Calculated properties

Ni3AuGa2 (P4/mmm) was studied in DFT (r2SCAN), where its CIE 1976 lightness equals 79, its a* value equals 1, its b* coordinate in CIELAB colour space equals 11 and its CIELAB chroma C* equals 11.

Within DFT (r2SCAN), orthorhombic SrIr (Cmcm, #63) is found to have a CIE 1976 lightness of 68, an a* value of -3, a b* coordinate in CIELAB colour space of 1 and a CIELAB chroma C* of 3.

Within DFT (r2SCAN), cubic ScFe<sub>4</sub>Ru (F-43m, #216) is found to have a CIE 1976 lightness of 82, an a* value of 4, a b* coordinate in CIELAB colour space of 6 and a CIELAB chroma C* of 7.

monoclinic Sr<sub>2</sub>Au<sub>7</sub>Ga<sub>2</sub> (C2/m, #12) was studied in DFT (r2SCAN), where its CIE 1976 lightness equals 84, its a* value equals 0.00, its b* coordinate in CIELAB colour space equals 6 and its CIELAB chroma C* equals 6.